{"compound": "alpha-quartz SiO2", "space_group": "P3221", "system": "C on O's site next to P on Si's site, charge +1, spin 1, about C1 symmetry, nucleus: O with 1 P at 1.53 Å and 1 Si at 1.68 Å, 2.65 Å from the atom with the most spin", "method": "DFT-HSE06", "¹⁷O hyperfine coupling (A_xx + A_yy + A_zz)/3 [MHz]": -2.13, "electron–nuclear dipolar coupling constant T for ¹⁷O (A∥ = A_iso + 2T) [MHz]": -2.58, "eQV_zz/h at the ¹⁷O nucleus [MHz]": -7.10, "quadrupole asymmetry parameter": 0.19, "Voronoi atomic spin population ρ [electrons]": 0.035, "spin-up minus spin-down s occupation in the atom's PAW sphere [electrons]": 0.001}
{"compound": "alpha-alumina", "system": "carbon–hydrogen defect pair (C_O–H_i), charge 0, spin 1/2, about C1 symmetry, nucleus: O with 4 Al at 1.86 to 1.99 Å, 2.81 Å from the atom with the most spin", "method": "r²SCAN on HSE06 geometries", "remark": "in a test radical the isotropic part was over 25% off the all-electron value", "¹⁷O hyperfine coupling (A_xx + A_yy + A_zz)/3 [MHz]": -18.2, "electron–nuclear dipolar coupling constant T for ¹⁷O (A∥ = A_iso + 2T) [MHz]": -6.20}
{"compound": "monoclinic hafnium oxide", "system": "tin–hydrogen defect pair (Sn_Hf–H_i), charge 0, spin 1/2, about C1 symmetry, nucleus: O with 1 H at 0.97 Å, 2 Hf at 2.14 to 2.24 Å and 1 Sn at 2.29 Å, 2.29 Å from the atom with the most spin", "method": "PBEsol on HSE06 geometries", "remark": "this charge is never the stable one", "¹⁷O hyperfine coupling (A_xx + A_yy + A_zz)/3 [MHz]": -69.2, "electron–nuclear dipolar coupling constant T for ¹⁷O (A∥ = A_iso + 2T) [MHz]": -8.14, "eQV_zz/h at the ¹⁷O nucleus [MHz]": -5.78, "Voronoi atomic spin population ρ [electrons]": 0.060}
{"compound": "bixbyite indium oxide", "space_group": "Ia-3", "system": "nitrogen interstitial defect (N_i), charge 0, spin 1/2, about C1 symmetry, nucleus: O with 4 In at 2.13 to 2.24 Å, 2.88 Å from the atom with the most spin", "method": "DFT-HSE06", "¹⁷O hyperfine coupling (A_xx + A_yy + A_zz)/3 [MHz]": -5.62, "electron–nuclear dipolar coupling constant T for ¹⁷O (A∥ = A_iso + 2T) [MHz]": -3.15, "eQV_zz/h at the ¹⁷O nucleus [MHz]": 1.62, "quadrupole asymmetry parameter": 0.62, "Voronoi atomic spin population ρ [electrons]": 0.016, "spin-up minus spin-down s occupation in the atom's PAW sphere [electrons]": 0.001}
{"compound": "InGaZnO4", "space_group": "P2/m", "system": "N on O's site next to Sn on Ga's site, Ga and Zn ordered in rows, charge +1, spin 1/2, on the O site with 2 Ga and 2 Zn at a mean 2.03 Å, about C1 symmetry, nucleus: O with 2 Ga at 1.88 to 2.23 Å and 2 Zn at 1.95 to 1.99 Å, 2.72 Å from the atom with the most spin", "method": "PBEsol on HSE06 geometries", "¹⁷O hyperfine coupling (A_xx + A_yy + A_zz)/3 [MHz]": -13.7, "electron–nuclear dipolar coupling constant T for ¹⁷O (A∥ = A_iso + 2T) [MHz]": -10.3, "eQV_zz/h at the ¹⁷O nucleus [MHz]": 3.09, "Voronoi atomic spin population ρ [electrons]": 0.061}
{"compound": "Si2N2O", "space_group": "Cmc21", "system": "O on N's site next to a vacancy of Si, charge 0, spin 1/2, about C1 symmetry, nucleus: O with 2 Si at 1.63 Å, part of the defect, 3.92 Å from the atom with the most spin", "method": "PBEsol on HSE06 geometries", "¹⁷O hyperfine coupling (A_xx + A_yy + A_zz)/3 [MHz]": -0.16, "electron–nuclear dipolar coupling constant T for ¹⁷O (A∥ = A_iso + 2T) [MHz]": -0.14, "eQV_zz/h at the ¹⁷O nucleus [MHz]": -4.65, "Voronoi atomic spin population ρ [electrons]": 0.000}
{"compound": "monoclinic ZrO2", "space_group": "P21/c", "system": "Sb on Zr's site, charge 0, spin 1/2, about C1 symmetry, nucleus: O with 3 Zr at 2.15 to 2.23 Å and 1 Sb at 2.30 Å, 2.3 Å from the atom with the most spin", "method": "DD-PBE0 on HSE06 geometries", "remark": "this charge is never the stable one", "¹⁷O hyperfine coupling (A_xx + A_yy + A_zz)/3 [MHz]": -90.7, "electron–nuclear dipolar coupling constant T for ¹⁷O (A∥ = A_iso + 2T) [MHz]": -19.3, "eQV_zz/h at the ¹⁷O nucleus [MHz]": -2.14, "Voronoi atomic spin population ρ [electrons]": 0.128}
{"compound": "monoclinic HfZrO4 (HZO)", "space_group": "Pc", "system": "lanthanum substituting for hafnium (La_Hf), polar orthorhombic phase, Hf and Zr in alternate (001) planes, charge +1, spin 1, about C1 symmetry, nucleus: O with 1 O at 2.08 Å, 1 Hf at 2.11 Å, 1 Zr at 2.12 Å and 1 La at 2.32 Å, 5.25 Å from the atom with the most spin", "method": "DFT-HSE06", "remark": "a lower, rearranged state exists; the defect's images may have set the spin's place", "¹⁷O hyperfine coupling (A_xx + A_yy + A_zz)/3 [MHz]": -29.4, "electron–nuclear dipolar coupling constant T for ¹⁷O (A∥ = A_iso + 2T) [MHz]": -43.8, "eQV_zz/h at the ¹⁷O nucleus [MHz]": -9.09, "quadrupole asymmetry parameter": 0.36, "Voronoi atomic spin population ρ [electrons]": 0.535, "spin-up minus spin-down s occupation in the atom's PAW sphere [electrons]": 0.011}